Computed values

crystal  space group  functional  bulk resistivity at room temperature [uOhm cm]
RhCu2Al4  Cmmm  GGA-PBEsol  7.9